Computed values

Calculations on a C atom (in C4H13N2Sn; bonded to 3 H and N; one of 4 alike) of the adsorbed product of the step O-Sn(NMe2)3* → O-SnH(NMe2)2* + MeN=CH2 (earlier: Sn(NMe2)4 binds at O-H and loses NMe2 as HNMe2) on α-cristobalite SiO₂(101) surface with 4.9 single silanol groups per nm² (0.61 nm⁻² coverage) with r2SCAN ΔSCF on r2SCAN+rVV10 geometries (remark: its lab check passed, but had no case like this; the product may have lower forms) yield a C 1s binding energy (referenced to the vacuum level of the adsorbate-free surface, calibrated to one measured line) of 291.61 eV.